First-principles data

At the r2SCAN level, hexagonal Y₃Sc₂Ge₃ (P6₃/mcm) shows an energy of formation of -0.92 eV/atom.

At the r2SCAN level, trigonal LuNi₄ (P3₁12) shows an energy of formation of -0.34 eV/atom.